Computed values

crystal	symmetry	method	result
defect chalcopyrite zinc indium telluride	-	the Wannier-Mott model (on r2SCAN's masses and permittivity)	a_exc (Wannier-Mott) 51.1 angstrom; Eb (Wannier-Mott) 0.016 eV
monoclinic C2LiN4Sc	P2/m, monoclinic	DFT-PBEsol	theoretical density 2.45 g/cc
rhombohedral Na3O3PSe	R3c, rhombohedral	r2SCAN+rVV10	theoretical density 3.08 g/cc; decomposition energy ΔEd (compound minus competing phases) -12 meV atom⁻¹; cohesive energy per atom 4.32 eV atom⁻¹
tetragonal Ba2O5Te	P4/mmm, tetragonal	DFT-HSE06	E_f -2.10 eV atom⁻¹